First-principles data

compound & case & functional & remark & result \\
\hline
polar orthorhombic (Pca21) HfO2 with Sr on 3.12% of the cation sites and compensating vacancies on 1.56% of the O sites & (001) film with εxx = εyy = +1% in the film plane, one Hf31SrO63 SQS supercell, homogeneous reversal via space group Pbcm, O atoms traversing the cation planes & HSE06 on r2SCAN+rVV10 geometries & - & theoretical band gap (at the transition state) 4.83 eV \\
bulk tetragonal (P42/nmc) Hf0.5Zr0.5O2 & ordered alloy, clamped to the polar phase's lattice in its (100) plane, pseudocubic indices, fourfold axis in the plane along the polar phase's long axis & HSE06 on r2SCAN+rVV10 geometries & not checked against measurements & theoretical band gap 6.00 eV \\
monoclinic (P21/c) Hf0.5Zr0.5O2 with Ce on 6.25% of the cation sites & clamped to the polar phase's (111) plane at -1% biaxial strain, in its own lowest orientation, one quasi-random Hf15Zr15Ce2O64 cell & r2SCAN & not checked against measurements; the monoclinic phase is strongly distorted & theoretical band gap (counting any defect levels) 2.53 eV \\
antipolar orthorhombic (Pbca) Hf0.5Zr0.5O2 with Ge on 6.25% of the cation sites & clamped to the polar phase's (001) plane at -3% biaxial strain, in its own lowest orientation, one quasi-random Hf15Zr15Ge2O64 cell & HSE06 on r2SCAN+rVV10 geometries & not checked against measurements & theoretical band gap (counting any defect levels) 5.08 eV \\
wurtzite-phase ZnO in which selenium occupies 8.33% of the anion positions & fully relaxed Zn48O44Se4 supercell & PBEsol & the same calculation in HSE06 missed its lab check & theoretical band gap (counting any defect levels) 0.66 eV \\
wurtzite-structure GaN with 4.17% of its cation sites occupied by B & (0001) film, εxx = εyy = +2%, single SQS cell (Ga46B2N48) & HSE06 on r2SCAN+rVV10 geometries & this method missed its lab check & theoretical band gap (counting any defect levels) 3.13 eV \\
0°-aligned WS2/WS2 bilayer (bottom layer AbA, top layer BcB) & compressive normal stress of 2 GPa across the layers, letters run bottom to top, capital letters denote anions & LDA & not checked against measurements & theoretical band gap 1.16 eV \\
antipolar orthorhombic (Pbca) Hf0.5Zr0.5O2 with Ni on 9.38% of the cation sites and compensating vacancies on 4.69% of the O sites & stress-free, one quasi-random Zr15Hf14Ni3O61 cell & LDA & not checked against measurements; an electronic state is unsure & theoretical band gap (counting any defect levels) 0.76 eV \\
wurtzite-type AlN with magnesium substituted on 33.3% and tantalum on 16.7% of the cation sites & σ = 0, Al24Mg16Ta8N48 SQS (one configuration), homogeneous P reversal, wurtzite → h-BN-like → inverted wurtzite & HSE06 on r2SCAN+rVV10 geometries & - & theoretical band gap (at the transition state) 2.61 eV \\
orthorhombic IrF6 & - & rev-vdW-DF2 & open d shells are described poorly without a U; on a k-mesh that can miss the band edges & theoretical band gap 0.87 eV \\
t-phase Hf0.5Zr0.5O2 (P42/nmc) with 12.5% Al (cation-site basis) and 3.12% compensating O vacancies (O-site basis) & lattice-matched to the polar phase's (001) plane under -2% biaxial strain, own minimum-energy orientation, cation disorder from a single Hf14Zr14Al4O62 SQS & r2SCAN+rVV10 & not checked against measurements; the tetragonal cell is distorted, and is tetragonal only on average & theoretical band gap (counting any defect levels) 4.31 eV \\
wurtzite-structure AlN with 16.7% of its cation sites occupied by Lu & (0001) epitaxial film, -1% biaxial strain, alloy modeled by one Al40Lu8N48 SQS, polarization reversal of 48 formula units along the lowest path found without constraints & HSE06 on r2SCAN+rVV10 geometries & - & theoretical band gap (at the transition state) 4.32 eV \\
rock salt ZnO with Li on 8.33% of the cation sites and In on 8.33% of the cation sites & stress-free, one quasi-random Zn40Li4In4O48 cell & r2SCAN & the same calculation in HSE06 missed its lab check & theoretical band gap (counting any defect levels) 1.58 eV \\
monoclinic P21/c HfO2 doped with 75% Zr on the cation sites & fully relaxed Zr24Hf8O64 supercell, one special quasi-random structure & PBEsol & - & theoretical band gap (counting any defect levels) 3.64 eV \\
rock-salt MgO with 3 Be for Mg in 16 formula units & one quasi-random cell, stress-free, space group P1 & HSE06 on r2SCAN+rVV10 geometries & not checked against measurements & theoretical band gap 6.24 eV \\
tetragonal ZrO2:Ge (P42/nmc, Ge at 25% of cations) & fully relaxed Zr24Ge8O64 supercell, one special quasi-random structure & HSE06 on r2SCAN+rVV10 geometries & not checked against measurements; the tetragonal cell is distorted, and is tetragonal only on average & theoretical band gap (counting any defect levels) 4.97 eV \\